{"formula": "cubic BAs", "sg": "F-43m", "case": "Hf on B's site, charge -1, Hf relaxed off the site, like an interstitial beside a vacancy", "xc": "HSE06 hybrid DFT", "remark": "rough, as its electronic state depends on the k-points; rough, as a distortion around the defect is nearly unstable", "on-site force constant of Hf (softest direction) [eV/Å²]": 19.8, "on-site force constant of Hf (intermediate direction) [eV/Å²]": 26.6, "on-site force constant of Hf (stiffest direction) [eV/Å²]": 33.1}